First-principles data

compound  case  method  remark  ΔE of reaction with adsorbates at infinite separation [eV]
the reaction CH3C(CH2)C(CH3)CH3* → dmbd* + H* on Ru(10-11)  dmbd: 2,3-dimethylbutadiene  r²SCAN+rVV10//rev-vdW-DF2  not checked against measurements  -0.75